First-principles data

| formula | system | functional | nearest-neighbour Ag–N distance, charge state +1 [angstrom] | Ag dopant offset from the lattice site at q = +1 [angstrom] | nearest-neighbour Ag–N distance, charge state 0 [angstrom] | Ag dopant offset from the lattice site at q = 0 [angstrom] | nearest-neighbour Ag–N distance, charge state -1 [angstrom] | Ag dopant offset from the lattice site at q = -1 [angstrom] |
|---|---|---|---|---|---|---|---|---|
| hexagonal gallium nitride | substitutional Ag impurity at the Ga site | DD-RSH-CAM | 2.15 | 0.01 | 2.15 | 0.06 | 2.16 | 0.06 |